Relaxed structures from a DFT study of interstitial Cu at the perfect screw dislocation in CdTe (F-43m)

They can include metastable forms and reference structures, such as a clean host or a free molecule. Learned potentials proposed many of the starting structures, and made any amorphous part.

The defect in the dipole's cell (Cd288CuTe288, charge +1), relaxed in r2SCAN:
577
Lattice="24.4714 -22.6404 2.3182 23.7863 22.6404 -2.3204 0 0 18.5481" pbc="T T T"
Cd 16.941 11.712 -0.858
Cd 33.032 11.843 -0.907
Cd 30.341 8.065 -0.791
Te 16.963 14.559 -0.836
Te 27.672 7.103 -0.658
Cd 22.297 7.975 -0.654
Te 22.305 10.816 -0.668
Te 30.352 10.901 -0.728
Cd 24.976 11.78 -0.629
Cd 19.634 15.492 -0.555
Te 24.969 14.618 -0.487
Cd 27.64 15.587 -0.53
Te 19.559 18.327 -0.266
Te 27.577 18.418 -0.247
Cd 22.23 19.294 -0.182
Te 2.285 -0.473 0.213
Cd 30.576 -3.239 0.349
Cd 45.155 0.439 0.288
Cd 4.945 0.51 0.274
Cd 14.46 -3.306 0.485
Te 42.493 -0.56 0.454
Te 10.299 -0.441 0.507
Te 4.896 3.336 0.546
Te 36.006 -4.15 0.573
Cd 7.563 4.291 0.749
Cd 37.083 0.395 0.821
Cd 39.749 4.212 0.761
Te 7.565 7.126 0.804
Cd 36.037 -6.988 0.9
Te 37.091 3.224 1.045
Te 39.732 7.041 0.974
Cd 10.25 8.027 1.08
Cd 12.912 11.822 1.134
Cd 34.373 8.035 1.239
Te 12.942 3.248 1.291
Te 15.602 7.027 1.342
Cd 11.918 -6.964 1.403
Cd 12.922 0.411 1.401
Te 34.369 10.873 1.387
Cd 15.625 4.183 1.534
Te 31.691 7.128 1.515
Cd 18.281 7.956 1.546
Te 18.281 10.799 1.483
Te 9.248 -7.957 1.604
Cd 31.68 4.297 1.568
Cd 20.958 11.732 1.65
Cd 28.999 11.825 1.605
Te 11.935 -4.129 1.723
Te 20.987 3.255 1.736
Te 23.651 7.059 1.671
Cd 26.32 8.024 1.663
Te 26.327 10.862 1.684
Cd 38.505 -3.357 1.766
Te 34.501 -0.428 1.837
Te 29.022 3.335 1.77
Cd 23.654 4.222 1.803
Te 20.956 14.574 1.771
Te 28.994 14.662 1.771
Cd 23.627 15.539 1.845
Te 18.355 -0.56 1.861
Cd 6.457 -3.239 1.971
Cd 21.015 0.422 1.991
Cd 29.058 0.51 2.038
Te 26.406 -0.472 2.092
Te 23.556 18.371 2.13
Cd 26.224 19.354 2.096
Te 23.892 -4.261 2.499
Cd 18.529 -3.345 2.527
Cd 26.551 -3.284 2.534
Te 46.538 -0.527 2.561
Te 6.28 -0.449 2.579
Cd 0.949 0.473 2.553
Te 31.947 -4.188 2.707
Cd 24.011 -18.409 2.826
Cd 23.953 -7.088 2.785
Te 15.875 -4.296 2.81
Cd 34.583 -3.174 2.789
Cd 8.928 0.532 2.83
Cd 41.136 0.487 2.766
Te 21.335 -19.379 2.89
Te 26.669 -11.775 2.948
Te 21.288 -8.055 2.856
Te 29.336 -7.976 2.863
Te 23.995 -15.578 2.959
Cd 26.667 -14.611 2.97
Cd 21.298 -10.887 2.979
Cd 29.34 -10.814 3.031
Cd 32.011 -7.031 3.008
Cd 18.627 -14.669 3.083
Te 18.624 -11.836 3.146
Cd 15.923 -7.116 3.106
Te 41.078 3.268 3.081
Te 8.916 3.356 3.078
Te 34.714 -11.767 3.25
Te 38.417 -0.686 3.168
Te 37.387 -7.962 3.281
Cd 38.387 8.013 3.316
Cd 35.707 4.221 3.379
Te 11.588 7.06 3.423
Cd 13.254 -10.811 3.503
Te 35.717 7.059 3.531
Te 14.251 10.843 3.479
Cd 11.592 4.215 3.575
Cd 14.264 7.996 3.636
Te 13.254 -7.973 3.678
Cd 33.032 11.842 3.728
Cd 40.093 -7.286 3.815
Te 14.31 -0.656 3.848
Cd 30.342 8.064 3.846
Cd 16.934 11.724 3.794
Cd 7.886 -7.029 3.949
Te 16.957 3.211 3.879
Te 33.04 3.36 3.877
Te 19.626 7.018 3.878
Te 30.352 10.9 3.909
Te 16.938 14.575 3.865
Cd 19.626 4.176 4.036
Te 27.673 7.103 3.979
Cd 22.298 7.975 3.984
Te 22.305 10.816 3.972
Cd 24.977 11.779 4.009
Te 39.958 -4.332 4.113
Cu 40.546 -1.825 4.129
Cd 16.955 0.362 4.133
Cd 33.05 0.545 4.127
Te 25.009 3.297 4.133
Cd 27.672 4.268 4.086
Cd 19.618 15.5 4.091
Cd 27.64 15.587 4.108
Cd 10.466 -3.18 4.17
Te 24.969 14.617 4.155
Te 7.819 -4.19 4.253
Te 22.387 -0.509 4.338
Cd 42.751 -3.436 4.41
Te 30.414 -0.45 4.37
Cd 25.047 0.468 4.39
Te 19.54 18.333 4.427
Te 27.576 18.417 4.391
Cd 22.212 19.308 4.463
Cd 22.538 -3.318 4.798
Te 19.881 -4.296 4.86
Te 27.914 -4.222 4.878
Te 2.272 -0.475 4.861
Cd 45.278 0.433 4.906
Cd 4.935 0.506 4.915
Cd 30.571 -3.241 4.985
Te 25.35 -19.343 5.137
Te 25.305 -8.019 5.114
Cd 14.46 -3.306 5.122
Te 10.299 -0.441 5.143
Cd 19.989 -18.444 5.222
Cd 28.021 -18.371 5.186
Cd 19.94 -7.119 5.171
Cd 27.973 -7.053 5.163
Te 36.06 -4.126 5.244
Te 42.48 -0.525 5.163
Te 4.894 3.332 5.183
Te 28.015 -15.537 5.291
Cd 22.645 -14.652 5.283
Te 22.645 -11.818 5.296
Cd 25.316 -10.853 5.26
Te 19.97 -15.614 5.391
Cd 30.688 -14.58 5.428
Te 30.695 -11.741 5.363
Te 17.273 -8.063 5.416
Te 33.382 -7.957 5.351
Cd 7.561 4.287 5.386
Te 7.561 7.122 5.441
Cd 17.276 -10.895 5.475
Cd 33.375 -10.804 5.545
Cd 39.734 4.214 5.452
Cd 36.048 -6.968 5.569
Te 39.729 7.046 5.613
Cd 36.979 0.465 5.66
Te 37.055 3.28 5.682
Cd 10.245 8.022 5.717
Te 14.594 -11.792 5.793
Cd 12.909 11.808 5.774
Te 12.942 3.248 5.928
Cd 34.373 8.033 5.875
Cd 11.919 -6.965 6.04
Cd 12.923 0.411 6.039
Te 15.602 7.027 5.978
Te 34.37 10.872 6.022
Te 18.283 10.797 6.121
Te 9.248 -7.957 6.24
Cd 15.625 4.184 6.17
Cd 31.682 4.294 6.212
Te 31.692 7.125 6.152
Cd 18.281 7.955 6.182
Cd 28.999 11.825 6.242
Te 23.652 7.058 6.309
Cd 26.321 8.023 6.301
Te 26.328 10.861 6.322
Cd 20.958 11.739 6.288
Te 11.935 -4.13 6.359
Te 20.988 3.255 6.373
Te 29.023 3.333 6.407
Cd 23.655 4.222 6.441
Te 20.95 14.579 6.412
Te 28.994 14.661 6.408
Cd 38.54 -3.286 6.5
Te 18.356 -0.56 6.498
Te 34.387 -0.457 6.46
Cd 23.619 15.545 6.483
Cd 6.457 -3.24 6.608
Cd 21.016 0.422 6.628
Te 26.406 -0.473 6.728
Cd 29.06 0.507 6.672
Cd 26.219 19.352 6.734
Te 23.551 18.375 6.767
Te 23.891 -4.261 7.135
Cd 18.529 -3.345 7.163
Cd 26.55 -3.285 7.171
Te 6.28 -0.45 7.215
Te 46.499 -0.523 7.249
Cd 0.915 0.463 7.2
Te 31.936 -4.199 7.341
Cd 23.953 -7.088 7.421
Te 15.875 -4.296 7.447
Cd 34.574 -3.197 7.438
Te 21.314 -19.398 7.531
Cd 23.994 -18.419 7.466
Te 21.287 -8.055 7.493
Te 29.331 -7.983 7.498
Cd 41.03 0.418 7.539
Cd 8.928 0.53 7.466
Te 23.989 -15.587 7.596
Cd 26.662 -14.618 7.608
Te 26.665 -11.782 7.585
Cd 21.298 -10.887 7.616
Cd 32.007 -7.04 7.643
Cd 18.626 -14.668 7.724
Cd 29.337 -10.821 7.667
Cd 15.923 -7.116 7.742
Te 41.078 3.248 7.733
Te 8.916 3.354 7.715
Te 18.624 -11.835 7.783
Te 38.412 -0.645 7.789
Te 34.708 -11.774 7.887
Te 37.378 -7.985 7.92
Cd 35.702 4.243 8.045
Cd 38.39 8.017 7.96
Cd 13.254 -10.811 8.14
Te 11.587 7.057 8.059
Te 14.251 10.837 8.118
Cd 11.591 4.213 8.212
Te 35.714 7.077 8.176
Te 13.254 -7.973 8.314
Cd 14.263 7.993 8.274
Cd 16.932 11.732 8.426
Cd 33.034 11.841 8.365
Cd 40.033 -7.118 8.487
Te 14.311 -0.656 8.485
Te 16.958 3.211 8.516
Te 33.038 3.359 8.521
Te 19.627 7.017 8.514
Cd 30.344 8.062 8.484
Te 30.354 10.899 8.545
Te 16.932 14.572 8.477
Cd 7.886 -7.03 8.586
Te 27.675 7.1 8.616
Cd 22.298 7.977 8.621
Te 22.305 10.817 8.608
Cd 24.976 11.781 8.646
Cd 19.628 4.176 8.673
Cd 27.674 4.266 8.724
Cd 19.598 15.516 8.729
Cd 27.638 15.587 8.744
Te 39.995 -4.292 8.766
Cd 10.466 -3.181 8.807
Cd 16.957 0.362 8.77
Cd 33.032 0.54 8.778
Te 25.011 3.296 8.77
Te 24.967 14.619 8.79
Te 7.819 -4.191 8.889
Te 22.389 -0.509 8.975
Te 30.397 -0.453 9.015
Cd 25.049 0.467 9.027
Te 19.538 18.345 9.038
Te 27.575 18.418 9.027
Cd 42.641 -3.331 9.073
Cd 22.201 19.32 9.102
Cd 22.537 -3.319 9.435
Te 19.88 -4.295 9.497
Te 27.91 -4.225 9.515
Te 2.272 -0.476 9.493
Cd 4.933 0.506 9.549
Cd 30.569 -3.243 9.622
Cd 45.138 0.437 9.604
Te 42.477 -0.552 9.749
Te 25.345 -19.349 9.772
Cd 28.016 -18.376 9.821
Te 25.304 -8.02 9.75
Cd 19.941 -7.118 9.808
Cd 27.971 -7.055 9.798
Cd 14.461 -3.306 9.759
Te 10.3 -0.442 9.779
Te 4.893 3.332 9.818
Cd 19.974 -18.451 9.884
Te 28.012 -15.542 9.928
Cd 22.644 -14.654 9.922
Te 22.644 -11.819 9.932
Cd 25.315 -10.854 9.897
Te 36.06 -4.139 9.872
Te 19.97 -15.618 10.026
Te 30.691 -11.746 10
Te 33.37 -7.965 9.989
Cd 7.56 4.286 10.021
Cd 30.685 -14.584 10.065
Cd 17.277 -10.893 10.113
Te 17.274 -8.062 10.053
Cd 39.741 4.216 10.086
Te 7.56 7.121 10.077
Cd 33.37 -10.81 10.182
Cd 36.036 -6.979 10.196
Cd 37.019 0.439 10.25
Te 37.064 3.267 10.32
Te 39.73 7.048 10.255
Te 14.595 -11.787 10.431
Cd 10.245 8.021 10.353
Cd 12.908 11.811 10.407
Cd 34.372 8.04 10.523
Te 12.942 3.247 10.565
Te 15.603 7.025 10.615
Cd 11.92 -6.965 10.676
Cd 12.922 0.41 10.675
Te 34.369 10.878 10.664
Cd 15.625 4.182 10.807
Te 31.691 7.127 10.792
Cd 18.281 7.956 10.818
Te 18.282 10.797 10.753
Te 9.25 -7.958 10.877
Cd 31.683 4.296 10.853
Te 23.654 7.057 10.944
Cd 26.323 8.022 10.937
Cd 20.955 11.744 10.922
Cd 29.002 11.823 10.879
Te 11.936 -4.13 10.996
Te 20.99 3.254 11.01
Te 29.024 3.333 11.048
Te 26.33 10.86 10.956
Te 20.947 14.583 11.041
Te 28.997 14.661 11.043
Cd 38.575 -3.306 11.103
Te 18.358 -0.559 11.136
Te 34.409 -0.441 11.096
Cd 23.658 4.22 11.079
Cd 23.616 15.548 11.116
Cd 6.455 -3.24 11.245
Cd 21.019 0.421 11.266
Cd 29.054 0.508 11.319
Te 26.402 -0.473 11.369
Te 23.551 18.378 11.4
Cd 26.217 19.355 11.369
Te 23.888 -4.262 11.772
Cd 18.53 -3.344 11.801
Cd 26.547 -3.286 11.806
Te 6.28 -0.45 11.849
Cd 0.926 0.47 11.834
Te 46.518 -0.51 11.877
Te 31.938 -4.197 11.976
Cd 34.575 -3.183 12.049
Cd 24.007 -18.41 12.105
Te 21.287 -8.055 12.13
Te 29.329 -7.982 12.136
Cd 23.952 -7.089 12.058
Te 15.876 -4.295 12.085
Cd 41.073 0.376 12.117
Cd 8.928 0.53 12.101
Te 21.333 -19.378 12.175
Te 23.993 -15.579 12.234
Cd 26.665 -14.613 12.245
Te 26.666 -11.778 12.222
Cd 21.298 -10.887 12.253
Cd 29.337 -10.819 12.304
Cd 32.003 -7.038 12.279
Cd 18.627 -14.67 12.361
Te 18.625 -11.836 12.419
Cd 15.924 -7.115 12.38
Te 38.436 -0.661 12.402
Te 41.086 3.219 12.357
Te 8.915 3.354 12.351
Te 34.708 -11.776 12.523
Te 37.381 -7.984 12.55
Cd 38.39 8.017 12.599
Cd 35.712 4.232 12.677
Te 11.587 7.056 12.696
Cd 13.255 -10.809 12.779
Cd 11.591 4.213 12.848
Te 35.717 7.07 12.815
Te 14.252 10.836 12.751
Cd 14.264 7.992 12.909
Te 13.255 -7.971 12.953
Cd 33.033 11.842 13.007
Cd 40.049 -7.131 13.104
Te 14.311 -0.655 13.122
Te 19.627 7.015 13.148
Cd 30.344 8.062 13.124
Cd 16.933 11.728 13.06
Te 16.935 14.567 13.109
Cd 7.889 -7.031 13.222
Te 16.957 3.211 13.154
Te 33.044 3.361 13.16
Te 22.307 10.816 13.239
Te 30.353 10.899 13.185
Cd 19.627 4.174 13.308
Te 27.675 7.101 13.255
Cd 22.298 7.975 13.255
Cd 24.977 11.78 13.279
Te 40.008 -4.306 13.398
Cd 10.467 -3.18 13.443
Cd 16.956 0.362 13.407
Cd 33.044 0.541 13.413
Te 25.013 3.296 13.41
Cd 27.677 4.266 13.365
Te 24.972 14.617 13.418
Cd 19.601 15.513 13.362
Cd 27.642 15.588 13.378
Te 7.821 -4.191 13.525
Te 22.391 -0.508 13.616
Cd 42.66 -3.348 13.692
Te 30.407 -0.45 13.654
Cd 25.053 0.467 13.671
Te 19.539 18.342 13.677
Te 27.58 18.419 13.66
Cd 22.202 19.318 13.735
Te 19.882 -4.295 14.135
Cd 22.539 -3.318 14.074
Te 2.278 -0.473 14.129
Te 27.907 -4.225 14.15
Cd 45.151 0.428 14.222
Cd 4.938 0.507 14.186
Cd 30.563 -3.242 14.251
Te 25.355 -19.343 14.41
Te 25.303 -8.019 14.388
Cd 19.942 -7.118 14.446
Cd 27.97 -7.055 14.436
Cd 14.461 -3.306 14.397
Te 42.49 -0.563 14.369
Te 10.3 -0.441 14.415
Cd 19.97 -18.45 14.513
Cd 28.023 -18.372 14.459
Cd 25.314 -10.854 14.534
Te 36.056 -4.14 14.497
Te 4.896 3.333 14.456
Te 28.015 -15.538 14.565
Cd 22.642 -14.654 14.559
Te 22.644 -11.818 14.57
Te 30.691 -11.745 14.637
Te 33.37 -7.965 14.624
Te 19.969 -15.616 14.665
Cd 30.687 -14.582 14.702
Cd 17.278 -10.894 14.749
Te 17.275 -8.062 14.69
Cd 39.75 4.201 14.697
Cd 7.563 4.287 14.659
Te 7.562 7.122 14.714
Cd 33.371 -10.81 14.817
Cd 36.035 -6.98 14.819
Cd 37.046 0.42 14.835
Te 39.733 7.036 14.888
Te 37.074 3.251 14.953
Cd 10.246 8.021 14.989
Cd 12.91 11.804 15.041
Te 14.595 -11.787 15.07
Te 12.941 3.248 15.202
Cd 34.376 8.031 15.161
Cd 11.919 -6.964 15.314
Cd 12.923 0.411 15.312
Te 15.601 7.027 15.254
Te 34.37 10.871 15.302
Cd 15.624 4.183 15.445
Te 31.693 7.125 15.431
Te 18.288 10.789 15.384
Te 9.248 -7.957 15.516
Cd 31.69 4.292 15.492
Cd 18.283 7.949 15.453
Cd 28.998 11.826 15.516
Te 11.935 -4.129 15.634
Te 20.987 3.255 15.647
Te 23.651 7.059 15.581
Cd 26.32 8.024 15.573
Te 26.327 10.862 15.594
Cd 20.961 11.735 15.556
Cd 38.576 -3.343 15.717
Te 34.432 -0.427 15.734
Te 29.029 3.333 15.687
Cd 23.654 4.222 15.714
Te 20.961 14.574 15.667
Te 28.994 14.663 15.681
Cd 23.629 15.541 15.747
Te 18.355 -0.56 15.773
Cd 6.46 -3.239 15.88
Cd 21.015 0.422 15.902
Te 26.416 -0.47 16.01
Cd 29.074 0.508 15.964
Te 23.564 18.372 16.026
Cd 26.229 19.355 16.004
Te 23.893 -4.259 16.411
Cd 18.53 -3.345 16.438
Cd 26.553 -3.283 16.447
Te 46.522 -0.511 16.507
Te 6.285 -0.448 16.486
Cd 0.93 0.471 16.467
Te 31.926 -4.199 16.609
Cd 24.005 -18.411 16.738
Cd 23.954 -7.087 16.696
Te 15.875 -4.296 16.722
Cd 34.552 -3.173 16.651
Cd 41.103 0.383 16.725
Cd 8.932 0.532 16.739
Te 21.335 -19.383 16.805
Te 21.288 -8.054 16.767
Te 29.33 -7.981 16.774
Te 23.994 -15.578 16.87
Cd 26.666 -14.613 16.881
Te 26.666 -11.777 16.859
Cd 21.298 -10.887 16.89
Cd 29.337 -10.818 16.941
Cd 32.006 -7.04 16.916
Cd 18.624 -14.668 16.996
Cd 15.924 -7.116 17.017
Te 38.465 -0.671 17.007
Te 41.094 3.221 16.984
Te 8.917 3.356 16.99
Te 18.625 -11.835 17.057
Te 34.708 -11.775 17.16
Te 37.377 -7.99 17.18
Cd 38.391 8.015 17.226
Cd 35.728 4.215 17.312
Te 11.588 7.06 17.334
Cd 13.253 -10.809 17.416
Te 14.252 10.843 17.392
Cd 11.592 4.215 17.487
Te 35.722 7.055 17.452
Cd 14.264 7.997 17.548
Te 13.254 -7.971 17.59
Cd 40.04 -7.134 17.722
Te 14.31 -0.655 17.759
Te 16.956 3.211 17.791
Te 33.055 3.355 17.799
Te 19.625 7.018 17.789
Cd 7.886 -7.029 17.86
Cd 19.626 4.176 17.947
Te 39.996 -4.31 18.035
Cd 16.955 0.362 18.044
Te 25.009 3.297 18.044
Cd 27.671 4.269 17.996
Cd 10.466 -3.18 18.081
Cd 33.08 0.535 18.07
Te 7.819 -4.189 18.163
Te 22.388 -0.509 18.25
Cd 42.647 -3.353 18.316
Te 30.436 -0.446 18.3
Cd 25.047 0.468 18.301
Cd 22.539 -3.318 18.71
Te 19.882 -4.295 18.772
Te 27.917 -4.22 18.791
Te 25.355 -19.342 19.045
Te 25.307 -8.017 19.026
Cd 19.979 -18.445 19.137
Cd 28.024 -18.372 19.096
Cd 19.941 -7.118 19.082
Cd 27.974 -7.051 19.074
Te 28.015 -15.538 19.202
Cd 22.645 -14.651 19.194
Te 22.646 -11.816 19.207
Cd 25.316 -10.851 19.171
Te 19.971 -15.613 19.3
Cd 30.688 -14.582 19.339
Te 30.691 -11.744 19.274
Te 17.274 -8.062 19.327
Te 33.369 -7.967 19.264
Cd 17.277 -10.894 19.386
Cd 33.371 -10.812 19.454
Te 14.595 -11.791 19.705
